[SevenNet-0 (machine-learned potential)] K2CdGeO4 (space group I-4, #82) (remark: doubtful: it relaxed to a cell whose proportions differ from the given one's by over 8%): lowest optical-branch frequency at the BZ center (negative for an imaginary mode) = 65.57 cm-1